Simulation summary

At the PBEsol level, Ca₂LaZn₂Ga₂ (112̄0) [No. 166] (thickness t = 11.1 Å) (remark: doubtful: the cells may differ in a second way, such as a distortion that only some of them made, so their differences needn't come from the stated change) shows an electron work function of 3.4 eV.
At the HSE06 level, a (100)-oriented slab of LaSnO (around 10 Å in thickness, indices relative to the ordered structure's axes, outermost La exchanged for Gd) (remark: doubtful) shows an electron work function of 3.2 eV.
According to r²SCAN+rVV10, beta-TiCu₄ (001) (thickness t = 6.4 Å) has an electron work function of 4.9 eV.
At the BLYP level, a (110)-oriented slab of ZrPd₂In (roughly 7 Å in thickness, outermost In sites occupied by Pb) shows an electron work function of 3.7 eV.
At the r²SCAN+SOC level, TaPd₂Cu (110) [No. 123] (thickness t = 6.0 Å) shows an electron work function of 4.6 eV.
At the PBEsol level, AlB2-type BaGa₂ (112̄0) [No. 191] (thickness t = 13.1 Å) shows an electron work function of 3.2 eV.
According to WC, In₈Sn₃ (110) [No. 12] (thickness t = 8.7 Å) has an electron work function of 3.8 eV.
According to PBEsol, vanadium(II) sulfide (010) [No. 62] (thickness t = 9.5 Å) has an electron work function of 4.3 eV.
At the r2SCAN level, the (010) surface of Ag2CuZn3 [Cmmm] (6.3 Å film) shows an electron work function of 4.5 eV.
According to HSE06, the (110) surface of Y5PtTe4 [I4/mmm] (6.0 Å film) has an electron work function of 3.3 eV.
At the r2SCAN level, a neutral Rh vacancy in a sheet of RhTeBr (36-atom cell) (remark: doubtful) shows an electron work function of 5.7 eV.
According to PBEsol, a (0001) film of Ag4Cu (about 11 Å thick ({111} on the underlying cubic axes)) has an electron work function of 4.7 eV.
According to mBEEF, Pd₄P (001) [No. 88] (thickness t = 8.3 Å) has an electron work function of 4.5 eV.
According to HSE12s, Pt₈In (100) [No. 139] (thickness t = 8.4 Å) has an electron work function of 5.3 eV.
At the BEEF-vdW level, La₃Cu₂Sn₂ (100) [No. 71] (thickness t = 10.9 Å) shows an electron work function of 3.6 eV.
At the HSEsol level, Ta₃Mo₄Cr (110) [No. 123] (thickness t = 6.7 Å) shows an electron work function of 4.8 eV.